RPA@r²SCAN predicts that Ga2Al2NP3 (space group P3m1) has a formation energy of -0.58 eV per atom.

LDA predicts that GeO2 (space group Pbca) (remark: doubtful: it includes the strain energy of another functional's geometry) has a formation energy of -1.87 eV per atom. Experimentally, GeO2 (phase not stated) has a formation enthalpy of -2.004 eV/atom (298 K).

PBEsol gives Hf3TiO8 (space group R-3m) a formation energy of -3.43 eV per atom.

r²SCAN+D3(BJ) predicts that MoSeTe (space group P-3m1) has a formation energy of -0.50 eV per atom.

SevenNet-l3i5 (machine-learned potential) predicts that Co4Pd3 (space group R-3m) has a formation energy of 0.04 eV per atom.

vdW-DF3-opt2 gives CSi4 (space group I41/amd) (remark: doubtful: it includes the strain energy of another functional's geometry) a formation energy of 0.24 eV per atom.

LDA gives Rh3Cu2Ag2 (space group Amm2) (remark: doubtful: it includes the strain energy of another functional's geometry) a formation energy of 0.18 eV per atom.

PBEsol gives Sc2Y2GaAs5 (space group R-3m) a formation energy of -1.11 eV per atom.